{"formula": "triclinic Ga4Ru3", "sg": "P-1", "case": "aluminum at the gallium position (6-fold site), under -0.5% of biaxial strain in the (100) plane, 1 in 20", "xc": "r2SCAN", "DOS within ~0.4 eV of EF [states/eV per atom]": 0.669}
{"formula": "face-centered tetragonal In", "xc": "LDA", "DOS within ~0.4 eV of EF [states/eV per atom]": 0.444}
{"formula": "TiSSe", "case": "two-dimensional structure", "xc": "PBE", "DOS within ~0.4 eV of EF [states/eV per atom]": 0.240}
{"formula": "orthorhombic Ti3TaSi4", "sg": "Pmmm", "case": "aluminum at the silicon position (site 1 of 2), 1 in 16", "xc": "RPBE", "DOS within ~0.4 eV of EF [states/eV per atom]": 0.575}
{"formula": "tetragonal ZrNbO4", "sg": "P-4m2", "case": "neutral vacancy on the oxygen sublattice (4-fold site), under -2.4% of biaxial strain in the (001) plane, 24-atom cell", "xc": "LDA", "remark": "doubtful", "DOS within ~0.4 eV of EF [states/eV per atom]": 0.365}
{"formula": "TaNbP2", "sg": "Cm", "case": "neutral P vacancy (site 2 of 6), 36-atom cell", "xc": "r2SCAN", "DOS within ~0.4 eV of EF [states/eV per atom]": 0.282}
{"formula": "trigonal SnTiS2Te2", "sg": "P3m1", "xc": "PBE+D3(BJ)", "remark": "doubtful", "DOS within ~0.4 eV of EF [states/eV per atom]": 0.532}
{"formula": "tetragonal Ni2B", "sg": "I4/mcm", "case": "sulfur at the boron position, 12.5% S", "xc": "PBEsol", "DOS within ~0.4 eV of EF [states/eV per atom]": 0.546}
{"formula": "monoclinic MoP2", "sg": "C2/m", "xc": "WC", "DOS within ~0.4 eV of EF [states/eV per atom]": 0.276}
{"formula": "tetragonal LiGe", "sg": "I4_1/amd", "xc": "LDA", "DOS within ~0.4 eV of EF [states/eV per atom]": 0.224}
{"formula": "Si2CGe", "sg": "P63mc", "xc": "GFN1-xTB (tight binding)", "DOS within ~0.4 eV of EF [states/eV per atom]": 0.127}
{"formula": "cubic LaB6", "sg": "Pm-3m", "case": "neutral interstitial lanthanum, 28-atom cell", "xc": "LDA", "DOS within ~0.4 eV of EF [states/eV per atom]": 0.204}
{"formula": "cubic Al12ScMg16", "sg": "I-43m", "case": "silver at the magnesium position (16-fold site), 1 in 16", "xc": "PBEsol", "DOS within ~0.4 eV of EF [states/eV per atom]": 0.382}
{"formula": "monoclinic NiPtIr2Si4", "sg": "Pm", "xc": "PBEsol", "DOS within ~0.4 eV of EF [states/eV per atom]": 0.229}
{"formula": "C15 Bi2Cs", "case": "neutral interstitial bismuth, 24-atom cell", "xc": "r2SCAN", "remark": "doubtful", "DOS within ~0.4 eV of EF [states/eV per atom]": 0.421}
{"formula": "tetragonal AuAg", "sg": "P4/mmm", "xc": "PBEsol", "DOS within ~0.4 eV of EF [states/eV per atom]": 0.262, "Voigt–Reuss–Hill shear modulus [GPa]": 35.03, "E_VRH [GPa]": 97.37, "enthalpy of mixing ΔH_mix with respect to pure Fm-3m silver and Fm-3m gold [meV atom⁻¹]": -62.97}
{"formula": "trigonal AlGa2N2As", "sg": "P3m1", "case": "tin at the aluminum position, 1 in 4", "xc": "PBEsol", "DOS within ~0.4 eV of EF [states/eV per atom]": 0.177}
{"formula": "MnP-type PdGe", "sg": "Pnma", "case": "(010) surface, 7.0 Å film", "xc": "PBEsol", "DOS within ~0.4 eV of EF [states/eV per atom]": 0.419}
{"formula": "CSi3", "sg": "P3m1", "xc": "AM05", "DOS within ~0.4 eV of EF [states/eV per atom]": 0.221}
{"formula": "rhombohedral NbScC2", "sg": "R-3m", "case": "neutral interstitial oxygen, 28-atom cell", "xc": "LDA", "DOS within ~0.4 eV of EF [states/eV per atom]": 0.206}
{"formula": "tetragonal VTiO4", "sg": "P-42_1m", "xc": "WC", "DOS within ~0.4 eV of EF [states/eV per atom]": 0.388, "spin polarisation of the electronic states near the Fermi level [%]": 95.10, "largest local spin magnetic moment μ_spin [μ_B]": 0.956}
{"formula": "cubic SnIn3", "sg": "Fm-3m", "xc": "r2SCAN", "remark": "doubtful", "DOS within ~0.4 eV of EF [states/eV per atom]": 0.423}
{"formula": "PtCuAl3", "sg": "P3m1", "case": "neutral Pt vacancy, under +2% of biaxial strain in the (0001) plane, 45-atom cell", "xc": "LDA", "remark": "doubtful", "DOS within ~0.4 eV of EF [states/eV per atom]": 0.227}
{"formula": "tetragonal Al6TaTi", "sg": "P4/mmm", "xc": "PBEsol", "DOS within ~0.4 eV of EF [states/eV per atom]": 0.313}